Calculated properties

AsCuGeZr [P4/nmm, no. 129] by r2SCAN → wavelength of the dip in reflectivity 450 nm, reflectivity at the dip wavelength 46 %
AuGeSr [P-6m2, no. 187] by r2SCAN → wavelength of the dip in reflectivity 580 nm, reflectivity at the dip wavelength 46 %
Rh6VZr [P4/mmm, no. 123] by r2SCAN → wavelength of the dip in reflectivity 410 nm, reflectivity at the dip wavelength 61 %
Y2AgIn [P4/mmm] by r2SCAN → wavelength of the dip in reflectivity 420 nm, reflectivity at the dip wavelength 46 %
LaYNi2B2N2 [P4mm] by r2SCAN → wavelength of the dip in reflectivity 480 nm, reflectivity at the dip wavelength 31 %
AsTe3Y4 [Cmmm, no. 65] by r2SCAN+rVV10 → wavelength of the dip in reflectivity 580 nm, reflectivity at the dip wavelength 19 %
HfNbCN [R3m] by r2SCAN → wavelength of the dip in reflectivity 420 nm, reflectivity at the dip wavelength 26 %
AgMgPd [P6_3/mmc, no. 194] by r2SCAN → wavelength of the dip in reflectivity 490 nm, reflectivity at the dip wavelength 47 %
Ti4WC4N [R-3m] by r2SCAN → wavelength of the dip in reflectivity 560 nm, reflectivity at the dip wavelength 33 %
Ni2In-type AlZr2 by r2SCAN → wavelength of the dip in reflectivity 500 nm, reflectivity at the dip wavelength 47 %
AlCu4 [I4/m, no. 87] by r2SCAN → wavelength of the dip in reflectivity 480 nm, reflectivity at the dip wavelength 35 %
Ca2CuIn3 [Cm, no. 8] by r2SCAN → wavelength of the dip in reflectivity 410 nm, reflectivity at the dip wavelength 51 %
InSc2Zn5 [Cmcm, no. 63] by r2SCAN → wavelength of the dip in reflectivity 470 nm, reflectivity at the dip wavelength 42 %
Ga2Mg2Sr [I4/mmm, no. 139] by r2SCAN → wavelength of the dip in reflectivity 410 nm, reflectivity at the dip wavelength 39 %
HIn2Zr6 [Fm-3m, no. 225] by r2SCAN → wavelength of the dip in reflectivity 450 nm, reflectivity at the dip wavelength 47 %
UNi2Ru [P4/mmm] by r2SCAN → wavelength of the dip in reflectivity 530 nm, reflectivity at the dip wavelength 53 %
Sc3Ir4Sn [R-3m] by r2SCAN → wavelength of the dip in reflectivity 390 nm, reflectivity at the dip wavelength 35 %
InPdSc2 [P4/mmm, no. 123] by r2SCAN → wavelength of the dip in reflectivity 420 nm, reflectivity at the dip wavelength 35 %
Rh3Sc [I4/mmm, no. 139] by r2SCAN → wavelength of the dip in reflectivity 400 nm, reflectivity at the dip wavelength 55 %
YRu2Zn2B [P4/mmm] by r2SCAN → wavelength of the dip in reflectivity 690 nm, reflectivity at the dip wavelength 41 %
In4LiZr3 [P4/mmm, no. 123] by r2SCAN → wavelength of the dip in reflectivity 520 nm, reflectivity at the dip wavelength 48 %
AgAuHfZn [F-43m, no. 216] by r2SCAN → wavelength of the dip in reflectivity 480 nm, reflectivity at the dip wavelength 37 %
Au4CuGa3Y2 [P-4m2, no. 115] by r2SCAN → wavelength of the dip in reflectivity 440 nm, reflectivity at the dip wavelength 39 %
Ni4Zn5Ga [C2/m] by r2SCAN → wavelength of the dip in reflectivity 420 nm, reflectivity at the dip wavelength 40 %
Mn2Rh [Cmcm, no. 63] by r2SCAN → wavelength of the dip in reflectivity 510 nm, reflectivity at the dip wavelength 55 %
AgSnSr2 [Fm-3m, no. 225] by r2SCAN → wavelength of the dip in reflectivity 560 nm, reflectivity at the dip wavelength 42 %
CoMoZn2 [P4mm, no. 99] by r2SCAN → wavelength of the dip in reflectivity 480 nm, reflectivity at the dip wavelength 54 %
Pt2HfGa [P63/mmc] by r2SCAN → wavelength of the dip in reflectivity 520 nm, reflectivity at the dip wavelength 34 %
PSTi2 [R3m, no. 160] by r2SCAN → wavelength of the dip in reflectivity 440 nm, reflectivity at the dip wavelength 33 %
Bi2CLa6N [Fm-3m, no. 225] by r2SCAN+rVV10 → wavelength of the dip in reflectivity 530 nm, reflectivity at the dip wavelength 22 %
Ca2Pt [Fm-3m] by r2SCAN → wavelength of the dip in reflectivity 420 nm, reflectivity at the dip wavelength 17 %
AgBaPdSn2 [P4/nmm, no. 129] by r2SCAN → wavelength of the dip in reflectivity 400 nm, reflectivity at the dip wavelength 27 %